Simulation summary

| Crystal | Symmetry | System | Functional | Remark | Result |
|---|---|---|---|---|---|
| low-density SiO2 glass | - | reaction Si-O + NH3 → Si-NH2 + H-O of one molecule with one Si-O bond, lowest-lying among such bonds considered | rev-vdW-DF2 on r2SCAN+rVV10 geometries | the same calculation in r2SCAN+rVV10 missed its lab check on reaction energies; the glass is a bond-switching model | E(product) − E(empty glass) − E(free molecule) -0.04 eV |
| the reaction Ni(CH2CHCH2)(Cp)* → Ni(CH2CHCH2)* + (Cp)* on Al/Ni-terminated NiAl(110) precovered with 10.7 H per nm² | - | 0.94 nm² cell | optB88-vdW//rev-vdW-DF2 | the same calculation in rev-vdW-DF2 missed its lab check on clean surfaces' barriers; a lower path may have been missed; DFT didn't follow the whole path | activation energy from the adsorbed reactant 0.82 eV; transition-state energy relative to the gas-phase reactant 0.15 eV |
| clean (001) face of HfO2 in the monoclinic phase | - | N atom (bonded to 2 C and Hf) of intact adsorbed HfCp(NMe2)3, adsorbed at a surface density of 0.95 × 10¹⁴ per cm² | r2SCAN ΔSCF on r2SCAN+rVV10 geometries | not checked against measurements; the surface is metastable, as it has a lower form; partly dissociated, with a bond stretched by over 18%; a bond of the surface opens | nitrogen 1s core-electron binding-energy shift relative to N bonded to 2 C and Hf in gaseous HfCp(NMe2)3, averaged over 3 such atoms -0.28 eV; initial-state effect on the N 1s CLBE shift, referenced to N bonded to 2 C and Hf in HfCp(NMe2)3 vapor, mean over 3 such atoms 0.82 eV; final-state (screening) part of the N 1s shift relative to N bonded to 2 C and Hf in gaseous HfCp(NMe2)3, a mean over 3 such atoms -1.10 eV |
| sinoite (Si2N2O) | - | Al_Si–O_N complex, charge +1, spin 1/2, about C1 symmetry, nucleus: Si with 1 O at 1.60 Å and 3 N at 1.70 to 1.76 Å, 1.76 Å from the atom with the most spin | DD-PBE0 on HSE06 geometries | - | N↑ − N↓ in the atom's Voronoi cell -0.006 electrons |
| bare GaN(10-10) surface | - | surface Ga atom (bonded to 3 N, and to O of the adsorbate; level with the adsorbate-free surface's top heavy atom) beside intact adsorbed iPrOH, adsorbed at a surface density of 1.01 × 10¹⁴ per cm² | HSE06 ΔSCF on r2SCAN+rVV10 geometries | its lab check passed, but had no case like this; at best metastable, as a reacted form is lower | Ga 2p3/2 CLS relative to the substrate component 0.36 eV |
| interstitial F in a stack of monoclinic HfO2(010) between TiN(001) electrodes with 3.7 extra O per nm² | - | N = 9.4×10¹³ cm⁻², inside the electrode at 2.3 Å from interface 1 | DFT-PBEsol | one site in one model; the defect moves or rebonds away from this site; another form of the defect shifts it differently; only its sign was checked against measurements | change in n-type Schottky barrier height, ΔSBH_n (positive with rising EWF) -0.23 eV |
| zinc on the Al sublattice at the Σ5 (310)[001] symmetric tilt grain boundary in L1₂-ordered Al3Sc | - | solute concentration per unit boundary area: 0.95 nm⁻² | DFT-r2SCAN | not checked against measurements | segregation energy relative to the equivalent site in bulk Al3Sc (negative if bound), most stable site -0.27 eV |
| SiH3I adsorbed on the (110) facet of Mo5Si3 with Si as the terminating layer | - | - | rev-vdW-DF2 | this method missed its lab check; some starts fell apart, so it may be short-lived | E_ads (negative if bound) -1.41 eV; E_form (ref. SiH4(g), HI(g), H2(g)) -2.07 eV |
| Zn4SeS3 | P-43m | Co_i center, atomically ordered alloy | DFT-r2SCAN | - | Bader charge of the Co atom in charge state +2 0.85 e; Bader charge of the Co atom in charge state +1 0.58 e; Bader charge of the Co atom in charge state 0 0.26 e |
| isopropyl alcohol (IPA) on a clean Al(111) surface | - | adsorbed without dissociation, 0.91/nm² | vdW-DF2 | the same calculation in r2SCAN+rVV10 missed its lab check | adsorption energy E_ads (negative = exothermic) -0.47 eV |
| amorphous In-Ga-Zn oxide (In:Ga:Zn = 1:2:1) | - | random atom, defect-free | HSE06 ΔSCF on r2SCAN geometries | not checked against measurements; a learned potential made the glass | O 1s core-level shift (CLS) from the mean O 1s binding energy of the defect-free film, averaged over the 7 sites with 2 In and 1 Ga nearest neighbours -0.37 eV; O 1s BE shift vs. the defect-free film's O mean (average of the 6 sites with 2 In, 1 Ga, and 1 Zn nearest neighbors) -0.18 eV; O 1s core-level shift (CLS) from the mean O 1s binding energy of the defect-free film, averaged over the 14 sites with 1 In and 2 Ga nearest neighbours 0.05 eV; O 1s BE shift vs. the defect-free film's O mean (average of the 4 sites with 1 In, 2 Ga, and 1 Zn nearest neighbors) 0.36 eV; O 1s BE shift vs. the defect-free film's O mean (average of the 8 sites with 1 In, 1 Ga, and 1 Zn nearest neighbors) -0.23 eV; O 1s BE shift vs. the defect-free film's O mean (average of the 4 sites with 1 In, 1 Ga, and 2 Zn nearest neighbors) -0.06 eV |
| the aqueous cleavage of the Ge-Si bond of GeH2(OH)-SiH3 (a cluster model of SiGe) by acid hydrolysis with H3O⁺ | - | 3 further explicit waters, etchant at 1 mol/L, direct path with no adduct | LC-ωPBE-D3(BJ)/SMD//B3LYP-D4 | this method missed its lab check; the change with temperature is unreliable; probably too high, as the hydronium must stay beside the bond; ωB97M-V's barriers for Ge and SiGe are far above those from measured etch rates | log10 of the per-bond transition state theory rate in s⁻¹ at 80 °C in 1 M etchant -19.8; log10 of the per-bond transition state theory rate in s⁻¹ at 160 °C in 1 M etchant -15.6 |
| baddeleyite (ZrO2) | - | Ca_Zr–Cl_O complex, charge 0, spin 1/2, on the O site with 3 Zr at a mean 2.09 Å, about C1 symmetry, nucleus: Zr with 7 O at 2.07 to 2.29 Å and 1 Cl at 2.87 Å, 2.13 Å from the atom with the most spin | DFT-HSE06 | this charge is never the stable one; the isotropic part is numerically unsure by about 3 MHz; the isotropic part lacks core polarization | ⁹¹Zr hyperfine interaction tensor eigenvalue closest to zero 7.00 MHz; intermediate-magnitude principal value of the ⁹¹Zr hyperfine tensor 7.87 MHz; ⁹¹Zr principal hyperfine coupling constant of largest magnitude 8.31 MHz |
| p(2×2)-O/Ir(111) (0.25 ML, fcc hollow) | - | intact adsorbed NbCl5, adsorbed at a surface density of 0.98 × 10¹⁴ per cm² | r2SCAN on r2SCAN+rVV10 geometries | partly dissociated, with a bond stretched by over 18%; at best metastable, as a reacted form is lower; a bond of the surface opens | work function of the adsorbate-covered surface 6.50 eV |
| a-InGaZnO (In:Ga:Zn = 3:1:1) | - | O atom (bonded to 1 In, 1 Ga and 2 Zn; 2.57 Å from the defect) at an O vacancy with one H 3.6 Å away (charge -1; as H on metal; the missing O was bonded to 2 In and 1 Zn; the metals nearest to the vacant site are In at 1.6 Å, In at 2.1 Å, In at 2.2 Å, Zn at 2.6 Å and Zn at 3.1 Å) | LAK on r2SCAN geometries | such values missed their lab check; a learned potential made the glass; it may ionize in a larger cell; metals trap two of the electrons, and in HSE06 such forms are almost never as stable as charge +1 | ¹⁷O quadrupole coupling C_Q (eQV_zz/h) -3.20 MHz |
| Si dangling bond (backed by two C and one N) with Al substituted for the Si, near the interface of nitrided SiO2 on 4H-SiC(11-20) | - | distance 0.7 Å from interface 2 into 4H-SiC | DFT-r2SCAN | one site in one model; one charge is only metastable; the same calculation in HSE06 missed its lab check | position of the +1/0 charge transition level relative to the valence-band maximum of 4H-SiC -1.89 eV; position of the 0/-1 charge transition level relative to the valence-band maximum of 4H-SiC 2.70 eV |
| amorphous In-Ga-Zn oxide (In:Ga:Zn = 2:1:3) | - | Ga atom (bonded to 4 O; 3.85 Å from the defect) at an O vacancy (charge 0; the missing O was bonded to 2 In and 1 Zn; nearest metals Zn at 1.3 Å, In at 2.1 Å, In at 2.2 Å, Ga at 2.9 Å and Ga at 3.0 Å) | DFT-r2SCAN | not checked against measurements; a learned potential made the glass; with the core hole its sign may differ | initial-state Ga 1s core-level shift (CLS) from the mean Ga binding energy in the defect-free film -0.04 eV; initial-state contribution to the Ga 1s binding energy shift, referenced to the same atom with no defect present 0.09 eV |
| amorphous Al3O3N | - | one N2 molecule | transition-state theory on r2SCAN+rVV10 | not checked against measurements; a learned potential made the glass; for the intact gas, which may also react with the glass; uncertain by an order of magnitude or more; a real film may be far more permeable; in some cells the gas is partly an ion, which semilocal DFT favours, or one of the path's saddles is unconfirmed, so the barrier may be too low, or a lower path may be missing | median log10 gas permeability over 5 cells (mol·m⁻¹·s⁻¹·Pa⁻¹, dilute limit, 25 °C) -99.9; median log10 gas permeability over 5 cells (mol·m⁻¹·s⁻¹·Pa⁻¹, dilute limit, 200 °C) -68.8; median log10 gas permeability over 5 cells (mol·m⁻¹·s⁻¹·Pa⁻¹, dilute limit, 400 °C) -53.0 |
| gaseous MeCH=NH | - | name: ethanimine | binary-encounter-Bethe (BEB) theory on G0W0 levels//ωB97X-D3(BJ) | not checked against measurements | total electron-impact ionization cross section at 12 eV 0.178 Å²; total electron-impact ionization cross section at 15 eV 0.804 Å²; total electron-impact ionization cross section at 20 eV 2.42 Å²; total electron-impact ionization cross section at 30 eV 4.94 Å²; total electron-impact ionization cross section at 50 eV 7.11 Å²; total electron-impact ionization cross section at 70 eV 7.63 Å² |
| the reaction CH3CH2OH* → CH3CH2O* + H* on Ru(0001) precovered with 4.9 C2H5 per nm² | - | 1.02 nm² cell | rev-vdW-DF2 | the layer has a lower arrangement that the search missed; the layer rearranges into a lower form than its reference; the search may have missed a lower arrangement of the layer | O-H bond length in the transition state (breaking bond) 1.41 Å; transition-state imaginary-mode wavenumber with immobile slab atoms, sign dropped 975 cm-1; Q_ads^TS (Bader, net) -0.39 e; E_ZPE(TS) − E_ZPE(IS) -0.21 eV |
| normal spinel MgAl2O4 | - | Co_i center | DFT-HSE06 | a lower state may be missing; this method missed its lab check on levels | PL band width W(300 K) for hole capture by the +1 state 0.79 eV |
| 2H-WS2 (P63/mmc) with Zr on 4.17% of the W sites (7.7×10²⁰ cm⁻³) | - | bulk layered crystal, periodic array of neutral dopants, at the undoped r2SCAN+rVV10 lattice, no spin-orbit coupling | TASK on r2SCAN+rVV10 geometries | not checked against measurements; its carriers just fill a band of the ordered array, and might be free in a random alloy | energy of the conduction valley at 0.25 along K→H above the CBM, undoped host 0.022 eV; change in the conduction valley energy at 0.25 of the K→H path relative to the band edge due to doping 0.042 eV |
| layered hexagonal (held flat) AlN with Sr on 4.17% of the cation sites and Ge on 4.17% of the cation sites | - | stress-free, one quasi-random Al44Sr2Ge2N48 cell | r2SCAN+rVV10 | - | mean net Bader charge of Al 2.52 e; mean net Bader charge of Sr 1.35 e; mean net Bader charge of Ge 2.10 e; mean net Bader charge of N -2.45 e |
| reaction Rh(acac)(cod)* → Rh(acac)* + cod* on Rh(211) precovered with 7.9 O per nm² | - | 1.78 nm² cell, acac: acetylacetonate, cod: 1,5-cyclooctadiene | rev-vdW-DF2 | this method missed its lab check on clean surfaces' barriers; the surface itself rearranges; the clean surface was searched harder than the layer; DFT didn't follow the whole path; it binds differently on the clean surface | transition-state energy relative to that on the clean surface, both referenced to the gas phase 2.65 eV |
| gas-phase protolysis Rh(acac)(cod) + (CH3)2NNH2 → Rh(CH3N(CH3)NH)(cod) + Hacac | - | Hacac: acetylacetone (enol), acac: acetylacetonate, cod: 1,5-cyclooctadiene | PBE0-D3(BJ)//ωB97X-D3(BJ) | the same calculation in ωB97M-V missed its lab check on activation energies; the saddle lies below the separated products | H(TS) − H(separated reactants) at 298 K on the singlet (S = 0) surface 75.4 kJ mol⁻¹ |
| Al-Ir compound Al3Ir | P63/mmc | unsupported Ø 0.43 nm nanowire with [2-1-10] axial orientation, made, 4 atoms per unit cell, composition Al3Ir | RPBE on rescaled r2SCAN geometries | this method missed its lab check on elements' work functions; run without spin, though it may be magnetic | workfunction ϕ 3.69 eV |
| reaction Hf(MeCp)2(NH2)* + H* → Hf(MeCp)(NH2)* + MeCpH* on Hf/N-terminated HfN(100) | - | MeCpH: 1-methylcyclopentadiene | rev-vdW-DF2 | the saddle is only one stage's, and another may be higher; DFT didn't follow the whole path | Hf-C bond length in the transition state (breaking bond) 2.33 Å; d_TS(C-H), forming bond 1.71 Å; transition-state imaginary-mode wavenumber with immobile slab atoms, sign dropped 932 cm-1; Q_ads^TS (Bader, net) -0.80 e; E_ZPE(TS) − E_ZPE(IS) -0.10 eV |
| tetragonal (P42/nmc) HfO2 with Sc on 6.25% of the cation sites and compensating vacancies on 1.56% of the O sites | - | clamped to the polar phase's (001) plane at -2% biaxial strain, in its own lowest orientation, one quasi-random Hf30Sc2O63 cell | HSE06 on r2SCAN+rVV10 geometries | not checked against measurements | offset of the highest occupied level from that of the polar Pca2_1 film, aligned at the anions -0.10 eV; E_CBM − E_CBM(polar Pca21 film), aligned at the anions 0.69 eV |
| thermal ALD of CuAl on Al/Cu-terminated η2-CuAl(001) (axes b < c < a) from [CuCl]3, then Al(CH3)3 | - | doses: 10 Pa for 2 s then 100 Pa for 10 s, with 5 s purges | a mean-field microkinetic model on r2SCAN+rVV10//rev-vdW-DF2 (worse than guessing on published processes) | this model missed its lab check; growth may be false or begin too cold, as the functionals may put it too far downhill; growth from the precursor alone may be false; saturation is unsure, as dense layers rebuild the surface; unlimited, CVD-like growth from an endless supply of gas, off the film's composition, with solid C favoured; the amount may depend on the film's assumed reach; the co-reactant alone keeps depositing its own metal | net Al GPC at 400 °C 100 atoms/nm²; net Cu GPC at 400 °C 53 atoms/nm² |
| reaction of the OH⁻ anion with Si(OH)F2–OSiH3 (model compound for SiO2) that cleaves the Si–O linkage in water | - | +1 explicit H2O, [etchant] = 1 M, associative route | r2SCAN-D4/SMD//B3LYP-D4 | this method missed its lab check; with so few waters the barrier may be far off | ΔG‡(25 °C, largest rise from reactants or any earlier minimum) 54.2 kJ mol⁻¹; log10 of the per-bond transition state theory rate in s⁻¹ at 25 °C in 1 M etchant 3.3 |
| α-quartz GeO2 | P3121 | Al on Ge's site next to P on Ge's site, charge 0, C1 symmetry, local vibrational mode: the 3rd highest of 12, mainly a stretch of O-P | HSE06 at r2SCAN's lattice | its lab check passed, but had no case like this | wave number within the harmonic approximation 1078 cm-1 |
| short-circuited Mo(110)/HfO2(001)/Mo(110) capacitor with a polar Pca2_1 film | - | 8 cation planes thick, bcc Mo strained to fit the film, abrupt single-domain model, polarization counted from cubic fluorite, with 1/2 O removed for each outermost cation at its top interface, polarized away from the top interface | TASK on r2SCAN+rVV10 geometries | not checked against measurements | out-of-plane electric field in the film (negative when opposite to the polarization) 4.8 MV/cm |